Calculated properties

Crystal & Space group & Case & Theory & WF [eV] \\
\hline
BaMgIn$_{3}$ & - & slab cut parallel to the (100) plane, about 7 Å thick, with Ga for the outermost In & DFT (PBEsol) & 3.2 \\
Au3SnBi3 & R-3 & (0001) surface, 11.3 Å film & DFT (LDA) & 4.6 \\